{"compound": "Ba2NbO3N", "space_group": "Immm", "method": "r²SCAN shifted to the HSE06 gap", "static refractive index n(0)": 2.42, "high-frequency relative permittivity": 5.88, "refractive index at a wavelength of 589 nm": 2.67, "Δn(λ → ∞)": 0.473, "optical anisotropy Δn (589 nm)": 1.147, "threshold energy for direct absorption of 1 per micrometer [eV]": 1.29}
{"compound": "Mn3Ta2S8", "space_group": "Pbam", "method": "r2SCAN", "on-site magnetic moment m_Ta [μB]": -0.21}
{"compound": "BaPt2ZnSn", "space_group": "I-4m2", "method": "r2SCAN", "minimum Pt–Sn interatomic distance [Å]": 2.67, "minimum Pt–Zn interatomic distance [Å]": 2.67, "minimum Ba–Pt interatomic distance [Å]": 3.46}
{"compound": "Li2PdCl5", "space_group": "Cmcm", "method": "r²SCAN+rVV10", "interband imaginary permittivity ε″ at 3 eV": 4.2, "interband imaginary permittivity ε″ at 5 eV": 0.93}
{"compound": "Ca4Pd3Ag2", "space_group": "C2/m", "method": "r2SCAN", "interband imaginary permittivity ε″ at 3 eV": 6.9, "interband imaginary permittivity ε″ at 5 eV": 4.1}
{"compound": "UIBrF", "space_group": "R3m", "method": "r²SCAN+rVV10", "net magnetization [T]": 0.31}
{"compound": "Cd3(PO4)2", "space_group": "P2_1/c", "method": "r²SCAN shifted to the HSE06 gap", "refractive index at 589 nm approximately along c*": 1.72, "index of refraction at 4° to the a-axis for a wavelength of 589 nm": 1.73, "refractive index at 589 nm for light polarized along b": 1.75}
{"compound": "FeMo3S4", "space_group": "P-1", "method": "r2SCAN", "largest spin magnetic moment in an atom-centered sphere [μB]": 3.28}
{"compound": "ZnRhSnS4", "space_group": "Imma", "method": "r2SCAN", "relative change in magnetic moment per unit volumetric strain, (dM/M)/(dV/V)": 3.67, "bulk modulus (K) [GPa]": 84.9}
{"compound": "LiSrGaN2", "space_group": "C2/m", "method": "r²SCAN + spin-orbit coupling", "band gap E_g including spin-orbit coupling (r2SCAN) [eV]": 2.52}
{"compound": "CeCu2Sn2", "space_group": "P4/nmm", "method": "r2SCAN", "density of states at the Fermi level [per eV per atom]": 0.46}
{"compound": "BaCrV2O8", "space_group": "P-3m1", "method": "r²SCAN+U", "largest spin magnetic moment in an atom-centered sphere [μB]": 1.66}
{"compound": "La2Cu2O5", "space_group": "P-1", "method": "r²SCAN+U", "net spin moment [μB per atom]": 0.00}
{"compound": "PdTi4S8", "space_group": "R-3m", "method": "r2SCAN", "formation energy from the elements [eV per atom]": -1.33}
{"compound": "BaInSn2", "space_group": "Pnma", "method": "r2SCAN", "closest Sn–Sn contact distance [Å]": 2.91, "minimum In–Sn interatomic distance [Å]": 2.98, "minimum Ba–In interatomic distance [Å]": 3.52}
{"compound": "Sc2HgTl", "space_group": "Fm-3m", "method": "r2SCAN", "net magnetization [T]": 0.11, "spin polarization of the density of states at the Fermi level [%]": 5}
{"compound": "Ga2O3", "space_group": "P63/mmc", "method": "r2SCAN", "energy above hull (E_hull) [meV per atom]": 82, "crystal binding energy relative to isolated atoms [eV per atom]": 4.85, "density [g/cc]": 6.11, "expt.": "Ga2O3 (C2/m): cohesive energy = 4.94 eV per atom (heats of formation); Ga2O3 (α (corundum), R-3c): density = 6.4762 g/cm³ (297 K, X-ray density)"}
{"compound": "Ba4Fe3O10", "space_group": "Cmce", "method": "r²SCAN+U", "conduction-band effective mass [m₀]": 20.00}
{"compound": "Sr2Au4Ga3Sb", "space_group": "P-4m2", "method": "r2SCAN", "400–700 nm absorption cross section per volume of a sphere in water in the small-particle limit [μm²/μm³]": 23, "700–1350 nm absorption cross section per volume of a sphere in water in the small-particle limit [μm²/μm³]": 4.9}
{"compound": "Au2Ge3", "space_group": "P6_3/mmc", "method": "r2SCAN", "CIE L*": 89, "a* (CIELAB colour)": 0.00, "CIELAB b* (+ yellow, − blue)": 3, "CIELAB chroma C*": 3}
{"compound": "Ac2SnO2", "space_group": "I4/mmm", "method": "r²SCAN+rVV10", "mean Bader effective charge Q_B of Ac [e]": 2.06, "mean Bader effective charge Q_B of Sn [e]": -1.23, "mean Bader effective charge Q_B of O [e]": -1.45}
{"compound": "Nb3Mn5Co3Al", "space_group": "P3m1", "method": "r2SCAN", "net spin moment [μB per atom]": 0.00}
{"compound": "Rb2LiSn4", "space_group": "P-1", "method": "r2SCAN", "energy above hull (E_hull) [meV per atom]": 0.0, "crystal binding energy relative to isolated atoms [eV per atom]": 2.65, "density [g/cc]": 4.26, "spin-orbit-corrected formation energy per atom [eV per atom]": -0.349}
{"compound": "CsCd4As3", "space_group": "P4/mmm", "method": "HSE06", "calculated lowest direct bandgap [eV]": 0.84, "calculated E_g (with SOC) [eV]": 0.76}
{"compound": "TlBaBr3", "space_group": "Cmcm", "method": "r²SCAN+rVV10 shifted to the HSE06 gap", "static refractive index n(0)": 1.91, "high-frequency relative permittivity": 3.64, "refractive index at a wavelength of 589 nm": 1.96, "Δn(λ → ∞)": 0.060, "optical anisotropy Δn (589 nm)": 0.067, "Abbe's number": 23}
{"compound": "CsKMgH4", "space_group": "Cmcm", "method": "HSE06", "calculated energy band gap [eV]": 3.97}
{"compound": "LaVON", "space_group": "P4/nmm", "method": "r2SCAN", "maximum ρλ over the transport axes [×10⁻¹⁶ Ω m²]": 222}
{"compound": "CaIn2Te4", "space_group": "I422", "method": "r²SCAN+rVV10", "calculated lowest direct bandgap including spin-orbit interaction [eV]": 1.19}
{"compound": "YScHg", "space_group": "P2_1/m", "method": "r2SCAN", "total spin mag. moment incl. SO coupling [μB per formula unit]": 0.14}
{"compound": "Cd3TeSe2", "space_group": "Fdd2", "method": "r²SCAN+rVV10", "energy offset between the first and second valence bands [eV]": 0.00}
{"compound": "Y2Pd2Ga3", "space_group": "C2/m", "method": "r2SCAN", "bare Drude plasma energy [eV]": 4.04, "minimum Drude plasma frequency over polarization directions [eV]": 3.35, "lowest plasmon frequency [eV]": 13.75, "plasmonic FOM (−Re ε/Im ε) at 633 nm": 0.41, "solar-weighted absorptance of an optically thick sample [%]": 38, "visible light transmission (VLT) through a 10 nm film [%]": 31}
{"compound": "Nb2(PO4)3", "space_group": "Pbcn", "method": "HSE06", "calculated energy band gap [eV]": 0.00}